Calculations on Ba2CN2I2(010) surface (#12) (t_film = 9.5 Å) with PET-OMAD-S (machine-learned potential) yield a specific surface energy of 0.24 J m-2. Calculations on Ca2NBr(11-20) surface (#166) (t_film = 5.5 Å) with rSCAN (remark: doubtful: it includes the strain energy of another functional's geometry) yield a specific surface energy of 0.98 J m-2.